Computed values

r2SCAN gives WCrPt2 (space group Pmm2) a magnetic moment of 0.00 μB per atom.